Compound; Case; Method; Remark; Result
ZB GaAs; pair made of a copper-on-gallium substitution and hydrogen in an interstitial position, charge -1, C3v symmetry, local vibrational mode: the highest of 2, mainly a stretch of As-H; RPBE at r2SCAN's lattice; rough, as the stretch pulls hard on its neighbours; harmonic vibrational frequency (64-site supercell, single k-point) 1987 cm⁻¹
α-Al2O3; tantalum in an interstitial position, charge +2, spin 1/2, about Ci symmetry; PBEsol on HSE06 geometries; this charge is never the stable one; "summed spin population Σρ(Al) 0.06 electrons; summed spin population Σρ(O) 0.30 electrons; summed spin population Σρ(Ta) 0.64 electrons"
gaseous Mo(CH3O)2Cl2; -; r2SCAN-D4//ωB97X-D3(BJ); the singlet is spin-contaminated, so the true gap may be twice this; ΔEST (singlet minus triplet) 41.2 kJ mol⁻¹
Pca2₁ HfO2 with 6.25% La on cation sites and compensating vacancies on 1.56% of O sites, dopants filling adjacent cation planes perpendicular to the b axis in turn; stress-free, Hf30La2O63 cell, uniform polarization reversal with the polar and spacer layers swapping roles; r²SCAN; "the same calculation in r2SCAN+rVV10 missed its lab check; another path to the same state is lower; real films switch at far lower fields"; "intrinsic coercive field from max. dE/dP along the path, forward switching 18.8 MV/cm; theoretical intrinsic coercivity from the steepest slope of the polarization-reversal path, backward 11.6 MV/cm"